First-principles data

Calculations on VNbS₂Se₂ (#156) with r2SCAN+D3(BJ)-ATM yield a calculated band gap of 0.00 eV.
Calculations on Pb₂SiSe₄ (#14) (-1.5% biaxial strain in the (001) plane) with LDA yield a calculated band gap of 1.23 eV.
Calculations on wurtzite AlAs (P63mc) with PBEsol yield a calculated band gap of 1.62 eV. In experiments on AlAs (cubic, F-43m), the band gap is 2.16 eV (indirect).
Calculations on cubic BSb with HSE06@PBE yield a calculated band gap of 1.23 eV.
With TPSS, we obtain for Pt₂GaSb (#31) (-1.2% biaxial strain in the (001) plane) a calculated band gap of 0.00 eV.
With GFN1-xTB (tight binding), we obtain for a sheet of ordered W₀.₅Mo₀.₅Se₂ (+2% biaxial strain in its plane) a calculated band gap of 1.40 eV.
With LDA, we obtain for ordered Hf₀.₅Zr₀.₅O₂ (#115) (+3.6% shear strain between [001] and [110]) a calculated band gap of 4.22 eV.
With LDA, we obtain for Mg₂CuHgO₄ (#160) a calculated band gap of 0.00 eV.